DFT results

Q: What does r2SCAN give for Sn4Te3S (Pm-3m)?
A: The volume is 30.5 Å³ per atom.

Q: What does revPBE give for the (010) Ni2GeSi surface (No. 26) (11.3 Å film)?
A: The D(E) averaged from about 0.2 eV below to about 0.2 eV above EF is 0.489 states/eV per atom.

Task: estimate the r2SCAN result for a nanosheet of 1T-TaS2 (No. 164) (5 layers).
Answer: D(E) averaged from about 0.2 eV below to about 0.2 eV above EF 0.515 states/eV per atom

Task: estimate the r2SCAN result for K4I3Cl (No. 229).
Answer: computed band gap 4.24 eV

Q: What does PBEsol give for the (010) surface of TaNbW2O8 (Cmm2) (7.0 Å film)?
A: The surface formation energy is 1.37 J/m².

Q: What does SevenNet-0 (machine-learned potential) give for LaPd2AsP (I4mm)?
A: The volume is 19.1 Å³ per atom.

Q: What does r2SCAN give for O-site H (HO) in CsOs2O6 (No. 141) (1 in 24)?
A: The substitution energy is 2.34 eV.

Q: What does WC give for Cd substituting for Na in NaIO2F2 (Cmcm) (1 in 4) (remark: doubtful)?
A: The total magnetic moment per cell is 0.333 μB and the largest single-site spin moment (m_max) is 0.060 μB.